According to PBEsol at r²SCAN's lattice, the (O<sub>i</sub>–Al<sub>Y</sub>) defect complex in cubic yttrium sesquioxide [Ia-3] (charge +2, C1 symmetry, local vibrational mode: the 2nd highest of 3) (remark: its lab check passed, but had no case like this) has a harmonic wavenumber of 643 cm-1.
At the HSE06 level, an N atom (bonded to 4 Ga at 1.94 to 1.96 Å; 3.2 Å from the defect's centre; 4.2 Å into the GaN from the interface at the Ga face (0001) of GaN) at an N vacancy (charge 0; spin moment 1 μB; 4.2 Å into the GaN from the interface at the Ga face (0001) of GaN) in a stack of pseudomorphic Al0.25Ga0.75N on GaN(0001) (remark: one small model of the interface; the alloy is an ordered stand-in) shows an intrinsic-atomic-orbital (IAO) charge of N (ground state) of -0.85 e.
At the r²SCAN with a full core hole level, an O atom (of a hydroxyl; neighbours Ga at 1.97 Å (which has 5 O), Ga at 1.97 Å (5 O); H at 0.974 Å; 0.97 Å from the defect) at interstitial H (charge +1; as a hydroxyl; nearest metals Ga at 2.4 Å, Ga at 2.5 Å, Ga at 2.9 Å, Ga at 2.9 Å and In at 3.4 Å) in non-crystalline In–Ga–Zn oxide with [In]:[Ga]:[Zn] = 2:3:1 (broadening width 1 eV, energies corrected to reproduce the experimental peak in ZnO) (remark: such values missed their lab check; a learned potential made the glass) shows an onset of the O K-edge absorption (where the cross-section reaches 0.25 Mb) of 533.97 eV, a centroid of the O K-edge absorption (over 528 to 548 eV) of 539.68 eV, a peak energy of the O K-edge absorption (1st of 3 peaks) of 535.9 eV, a peak energy of the O K-edge absorption (2nd of 3 peaks) of 538.8 eV and a peak energy of the O K-edge absorption (3rd of 3 peaks) of 541.6 eV.
According to r²SCAN+rVV10, a substrate-free Hf<sub>0.5</sub>Zr<sub>0.5</sub>O<sub>2</sub> film 6 cation layers thick, cut parallel to the (001) plane of the monoclinic P21/c crystal (Hf and Zr in alternate planes, 2×1 cell, bare, doped with 2 N for O and 1 O vacancy per 53 Å² cell, dopants in the second cation layer at the face with the lower vacuum level before doping) (remark: not checked against measurements) has a mean number of cations bound to N of 4, a mean bond length of N of 2.160 Å, a mean Bader charge of N of -1.69 e, a shortest distance from N to O vacancy of 4.01 Å, a shortest distance from N to N of 5.54 Å and a shortest distance from O vacancy to N of 2.24 Å.
According to TASK on r²SCAN+rVV10 geometries, a shorted capacitor of tetragonal (P4mm) PbTiO3 (001) between Ru(0001) electrodes (11 cation planes thick, ending in TiO2, hcp Ru strained to fit the film, abrupt single-domain model) (remark: the same calculation in r2SCAN+rVV10 missed its lab check; a band edge is near the Fermi level in r2SCAN+rVV10, so carriers may spill into the film; electrons in the film probably pin an interface's barrier; includes any change in the interface's bonding) has a change in the electron barrier on polarization switching (pointing away from the electrode minus toward it) of 0.25 eV.
According to PBEsol on r²SCAN geometries, Cr dissolved in NbN (niobium(III) nitride) [P-6m2] (rich limits from the elemental reference phases or the onset of spontaneous vacancy formation, neglecting secondary compound phases) (remark: the same calculation in r2SCAN missed its lab check) has an equilibrium activation energy of diffusion by Nb vacancies, from its most stable site (Nb-rich) of 6.67 eV and an equilibrium activation energy of diffusion by Nb vacancies, from its most stable site (N-rich) of 4.01 eV.
At the harmonic transition-state theory on rev-vdW-DF2 level, the dissociation of adsorbed SiH<sub>3</sub>Cl into adsorbed SiH<sub>2</sub>Cl and H on the Ni-covered, Si-terminated NiSi<sub>2</sub>(111) surface (15.6 Ni nm⁻²) (1.15 nm² of surface per periodic cell) (remark: this method missed its lab check on clean surfaces' barriers) shows a log10 of the forward rate constant in s⁻¹ (200 °C) of 11.8, a log10 of the forward rate constant in s⁻¹ (300 °C) of 12.1, a log10 of the forward rate constant in s⁻¹ (400 °C) of 12.2, a log10 of the backward rate constant in s⁻¹ (300 °C, per site at unit coverages) of 11.7 and a log10 of the reaction probability per collision from the gas (300 °C) of 0.0.
According to ωB97M-V//ωB97X-D3(BJ), the reaction of Ti(NH<sub>2</sub>)<sub>2</sub>Br<sub>2</sub> with NH<sub>3</sub> to form Ti(NH<sub>2</sub>)<sub>3</sub>Br and HBr in the gas phase has a Eckart tunneling factor at the highest transition state (100 °C) of 1, a Eckart tunneling factor at the highest transition state (200 °C) of 1, a Eckart tunneling factor at the highest transition state (300 °C) of 1 and a Eckart tunneling factor at the highest transition state (400 °C) of 1.
At the PBEsol ΔSCF on r²SCAN+rVV10 geometries level, a C atom (bonded to H, 2 C and Hf; one of 5 alike) of intact adsorbed HfCp(NMe2)3 on (2×1)-reconstructed Si(100) surface with each dimer atom capped by one F (adsorption density 0.85 nm⁻²) (remark: not checked against measurements; partly dissociated, with a bond stretched by over 18%; at best metastable, as a reacted form is lower) shows a core-level C 1s binding-energy shift (relative to C bonded to H, 2 C and Hf in gaseous HfCp(NMe2)3) of 0.61 eV.
According to HSE06-D3(BJ)//r²SCAN+rVV10, the reaction O-InMe2* + glycol → O-InMe(OCH2CH2OH)* + CH4 (co-reactant's ligand exchange; following O-H* + InMe3 → O-InMe2* + CH4; the grafted In is bonded to one O and one OH of the surface) on SiO<sub>2</sub>(101) (α-cristobalite, 4.9 single silanols/nm²) (calculated in a cell of 1.63 square nanometers) (remark: not checked against measurements) has a reaction energy (from the separated reactants to the separated products) of -0.90 eV, a reaction energy (from the separated reactants to the separated products, at the best site found) of -1.33 eV, a reaction energy (from the separated reactants to the adsorbed products, before desorption) of -1.11 eV and a desorption energy of the gaseous product of 0.20 eV.
At the harmonic transition-state theory on optB88-vdW//rev-vdW-DF2 level, the elementary step Ni(CH<sub>2</sub>CHCH<sub>2</sub>)<sub>2</sub>* → Ni(CH<sub>2</sub>CHCH<sub>2</sub>)(CH<sub>2</sub>CCH<sub>2</sub>)* + H* on δ-phase Ni<sub>2</sub>Si(100) in the b < a < c axis setting (Ni termination) with Si pre-adsorbed at 13.4 per nm² (1.05 nm² of surface per periodic cell) (remark: the same calculation in rev-vdW-DF2 missed its lab check on clean surfaces' barriers; the barrier may be far too high, as the path may not begin at the reactant's lowest pose; the surface itself rearranges; DFT didn't follow the whole path; may be too fast, as any rise to the separated fragments isn't counted) shows a log10 of the reaction probability per collision from the gas (300 °C) of 0.0.
At the r²SCAN+rVV10 on rev-vdW-DF2 geometries level, an ordered monolayer of the phosphonic acid C11H23O3P (R-PO(OH)2 → RPO3H* + ½ H2, R = undec-10-enyl) on pristine (110) facet of Ta (molecules packed at 3.72 per nm², 2 to a cell) (remark: this kind of calculation missed its lab check; such changes were mostly too negative) shows a change in work function on coating of -2.28 eV.
At the PBEsol ΔSCF on r²SCAN+rVV10 geometries level, a C atom (bonded to O and 2 C) of intact adsorbed hexafluoroacetylacetone (enol) on hydroxylated wurtzite ZnO(0001), with 5.6 bridging OH per nm² (coverage 0.92 per nm²) (remark: not checked against measurements; the slab has an unscreened polarization field; a bond of the surface opens) shows a core-level C 1s binding-energy shift (relative to C bonded to O and 2 C in gaseous Hhfac, 1.23, 1.43 and 1.54 Å from its heavy neighbours) of -4.65 eV.
At the ωB97M-V//ωB97X-D3(BJ) level, the reactant complex (RC) for the ligand-exchange reaction W(CH<sub>3</sub>)<sub>2</sub>F<sub>4</sub> + Al(CH<sub>3</sub>)<sub>3</sub> → W(CH<sub>3</sub>)<sub>3</sub>F<sub>3</sub> + Al(CH<sub>3</sub>)<sub>2</sub>F in the gas phase (2S+1 = 1) (remark: not checked against measurements) shows an enthalpy at 298 K relative to the separated reactants of -54.7 kJ/mol.
According to HSE06 on r²SCAN geometries, an O atom (bonded to 1 In, 1 Ga and 1 Zn; 2.92 Å from the defect) at an O vacancy holding two H (charge 0; as two H on metals; the missing O was bonded to 1 In, 1 Ga and 2 Zn; nearest metals Ga at 1.8 Å, Zn at 2.1 Å, In at 2.4 Å, Zn at 2.6 Å and Ga at 3.3 Å) in non-crystalline In–Ga–Zn oxide with [In]:[Ga]:[Zn] = 1:1:4 (remark: such values missed their lab check; a learned potential made the glass) has a quadrupole coupling C_Q of ¹⁷O of 5.18 MHz.
At the RPBE level, W diffusion along the Σ9 (221)[1-10] symmetric tilt grain boundary in fcc Rh (remark: the same calculation in r2SCAN missed its lab check) shows an activation energy including any defect formation (along [1-10]) of 2.36 eV, an activation energy including any defect formation (along [11-4]) of 2.45 eV, an activation energy in the easiest direction minus the bulk's of -1.54 eV and an activation energy in the easiest direction minus the bulk's, plus the segregation energy of -1.69 eV.
At the r²SCAN+rVV10//rev-vdW-DF2 level, the reaction HCOOH* → HCO* + OH* on Ru(0001) precovered with 1.3 cod per nm² (1.59 nm² cell, cod: 1,5-cyclooctadiene) (remark: not checked against measurements) shows a reaction energy (each species adsorbed separately) of -0.58 eV.
According to r²SCAN ΔSCF, an O atom (neighbours Ga at 1.80 Å (which has 4 O), Zn at 1.89 Å (4 O), Zn at 1.95 Å (4 O)) in non-crystalline In–Ga–Zn oxide with [In]:[Ga]:[Zn] = 1:3:6 (melt-quench model no. 8, without defects) (remark: not checked against measurements; a learned potential made the glass) has a core-level O 1s binding-energy shift (relative to its element's mean in the defect-free film) of -0.33 eV.
At the RPBE on r²SCAN geometries level, vacancy-mediated palladium diffusion in MoSi<sub>2</sub> (moly disilicide) [I4/mmm] (substitutional on the Mo site, paired with V_Mo) (remark: the same calculation in r2SCAN missed its lab check; may not be converged with the cell's size; an upper bound) shows an activation energy of diffusion at a fixed vacancy concentration of 5.54 eV.
At the harmonic transition-state theory on optB88-vdW//rev-vdW-DF2 level, the elementary step SiF<sub>3</sub>N(CH<sub>3</sub>)<sub>2</sub>* → N(CH<sub>3</sub>)<sub>2</sub>* + SiF<sub>3</sub>* on Si-terminated RhSi(011) in the MnP structure (b < a < c setting) (remark: the same calculation in rev-vdW-DF2 missed its lab check on barriers) shows a log10 of the reaction probability per collision from the gas (300 °C) of -0.2.
According to r²SCAN+rVV10//rev-vdW-DF2, the reaction HfH(cyclo[CCHCHCHCH])(NH)Cl* → HfH(cyclo[CCHCHCHCH])Cl* + NH* on Hf/N-terminated HfN(100) (remark: the same calculation in rev-vdW-DF2 missed its lab check) has an activation barrier from the adsorbed reactant of 1.72 eV.
According to r2SCAN, an O atom (bonded to 2 Ga and 2 Zn; 3.06 Å from the defect) at an O vacancy (charge +2; the missing O was bonded to 2 Ga and 1 Zn; nearest metals Zn at 1.5 Å, Ga at 2.1 Å, Ga at 2.9 Å, Zn at 3.1 Å and Ga at 3.3 Å) in non-crystalline Ga-Zn oxide of metal composition Ga:Zn = 1:1 (remark: not checked against measurements; a learned potential made the glass; includes a lasting rearrangement of the glass; without the cell's charged background, about 0.2 eV higher per unit of positive charge; with the core hole its sign may differ) has an initial-state O 1s binding-energy shift (relative to its element's mean in the defect-free film) of 1.15 eV and an initial-state O 1s binding-energy shift (relative to the same atom without the defect) of 0.01 eV.
At the RPBE on r²SCAN+rVV10 geometries level, a ferroelectric o-phase (Pca21) ZrO<sub>2</sub> (111) layer between two grounded Ru (0001) contacts (6 cation planes thick, hcp Ru strained to fit the film, abrupt single-domain model, polarization counted from cubic fluorite, with 1/2 O added and 1/2 H added for each outermost cation at its top interface, polarized away from the top interface) (remark: the same calculation in HSE06 missed its lab check) shows an electron barrier (interface that the polarization points away from) of 1.74 eV, an electron barrier (interface that the polarization points toward) of 1.69 eV, a hole barrier (interface that the polarization points away from) of 2.18 eV and a hole barrier (interface that the polarization points toward) of 2.23 eV.
According to r2SCAN, Al diffusion along the Σ3 (112)[1-10] symmetric tilt grain boundary in fcc Ir (remark: this method missed its lab check; may depend on the cell's width) has an activation energy in the easiest direction minus the bulk's of -1.12 eV and an activation energy in the easiest direction minus the bulk's, plus the segregation energy of -1.23 eV.